Simulation summary

crystal & case & method & remark & Fermi level, counted upwards from the conduction band minimum, at which the ion takes two electrons and parts into a neutral O vacancy and a distant ion (charge +1) [eV] \\
\hline
F on O's site in amorphous In-Ga-Zn oxide (In:Ga:Zn = 2:3:1) & at an O site originally bonded to Ga at 1.85 Å, Ga at 2.02 Å, In at 2.09 Å & HISS & a learned potential made the glass; not checked against measurements; one site in one model & 0.18 \\
F_O defect in a-In-Ga-Zn-O with a cation ratio of In:Ga:Zn = 3:2:1 & O site originally coordinated by Ga (2.00 Å) and three In (2.15, 2.17 and 2.23 Å) & DD-PBE0 & a learned potential made the glass; not checked against measurements; one site in one model & 0.57 \\
low-density amorphous InGaZnO4 (5.53 g/cm³) with one O atom replaced by F & originally four-coordinate O site, 2.07 Å to Zn, 2.09 Å to In, 2.15 Å to In, 2.17 Å to Zn & hybrid DFT (HSE06) & a learned potential made the glass; not checked against measurements; one site in one model & 0.11 \\
one F atom replacing one O atom in a-Ga2O3 & 4-fold O site, pre-defect Ga–O distances 1.86/1.94/2.05/2.08 Å & HSE06 (relaxed in HSE06) & a learned potential made the glass; not checked against measurements; one site in one model; a lower form of another sort isn't counted & -0.47 \\
F on O's site in amorphous In-Zn oxide (In:Zn = 5:1) & at an O site originally bonded to In at 2.04 Å, In at 2.11 Å, In at 2.15 Å & hybrid DFT (HSE06) & a learned potential made the glass; not checked against measurements; one site in one model & 0.92 \\
F on O's site in amorphous In-Zn oxide (In:Zn = 2:1) & mean over 3 sites with 4 In around the replaced O & hybrid DFT (HSE06) & a learned potential made the glass; not checked against measurements; the sites that gave a value needn't be typical; some of the neutral vacancies are shallow in r2SCAN, and may ionise in a larger cell & 0.76 \\
F_O defect in a-In-Ga-Zn-O with a cation ratio of In:Ga:Zn = 1:3:2 & O site, originally CN = 3 with r(O–Ga) = 1.87, 1.87, 1.88 Å & DFT (r2SCAN) & a learned potential made the glass; not checked against measurements; one site in one model & 0.62 \\
F on O's site in amorphous Ga-Zn oxide (Ga:Zn = 2:1) & at an O site originally bonded to Ga at 1.87 Å, Ga at 1.90 Å, Ga at 1.94 Å & HISS & a learned potential made the glass; not checked against measurements; one site in one model & -0.27 \\
Cl_O defect in a-In-Ga-Zn-O with a cation ratio of In:Ga:Zn = 10:1:1 & at an O position whose bonds measured 1.86 and 1.87 Å to Ga and 1.97 Å to Zn before the defect was introduced & HISS & a learned potential made the glass; not checked against measurements; one site in one model & 1.49 \\
F_O defect in a-In-Ga-Zn-O with a cation ratio of In:Ga:Zn = 2:1:2 & at an O position whose bonds measured 1.78 and 1.91 Å to Ga and 2.15 Å to In before the defect was introduced & DD-PBE0 & a learned potential made the glass; not checked against measurements; one site in one model & 0.32 \\
F_O defect in a-In-Ga-Zn-O with a cation ratio of In:Ga:Zn = 3:1:2 & O site, originally CN = 3 with r(O–In) = 2.03, 2.05, 2.08 Å & HISS & a learned potential made the glass; not checked against measurements; one site in one model & -0.03 \\
F on O's site in amorphous In-Ga-Zn oxide (In:Ga:Zn = 5:1:6) & at an O site originally bonded to Ga at 1.84 Å, In at 2.06 Å, In at 2.16 Å & DFT (r2SCAN) & a learned potential made the glass; not checked against measurements; one site in one model; includes a lasting rearrangement of the glass & 0.51 \\